{"formula": "added hydrogen atom in amorphous Ti47N33O20", "case": "in one cell, at the highest saddle of the easiest endless path, with nearby atoms O 1.24, N 1.37, Ti 2.08, Ti 2.33 Å away, without zero-point energy", "xc": "RPBE on rescaled r2SCAN geometries", "remark": "not checked against measurements; for H in metallic glasses such barriers are mostly above the measured ones; a learned potential made the glass", "per-atom permeation barrier relative to gaseous H2 [eV]": 1.36, "E_a for diffusion [eV]": 1.61}
{"formula": "added hydrogen atom in amorphous W4N", "case": "saddle point that sets the percolation threshold energy in one cell, nearby W at 1.85, 1.87 and 1.88 Å, not ZPE-corrected", "xc": "PBEsol on rescaled r2SCAN geometries", "remark": "not checked against measurements; for H in metallic glasses such barriers are mostly above the measured ones; a learned potential made the glass", "per-atom permeation barrier relative to gaseous H2 [eV]": 0.40, "E_a for diffusion [eV]": 0.84}